First-principles data

Calculations on vacant O site near the boundary between non-crystalline Al$_2$O$_3$ and non-crystalline InGa$_3$Zn$_2$O$_8$ (2.0 Å into the amorphous Al2O3 from interface 1) with TASK (remark: one site in one model; includes a wider rearrangement of the stack; an unsure charge correction; a lower structure may be missing; the same calculation in HSE06 missed its lab check) yield a (+2/0) charge transition level above the a-InGa$_3$Zn$_2$O$_8$ VBM of 2.54 eV.

Calculations on an O vacancy with added NH near the interface of amorphous HfO2 on amorphous InGa3Zn2O8 (0.2 Å into the amorphous HfO2 from interface 1) with r2SCAN meta-GGA (remark: one site in one model; the glass itself may hold the carrier; the passivant doesn't stay bonded at the defect; includes a wider rearrangement of the stack; the same calculation in HSE06 missed its lab check) yield a (+3/0) charge transition level above the a-InGa$_3$Zn$_2$O$_8$ VBM of 1.69 eV.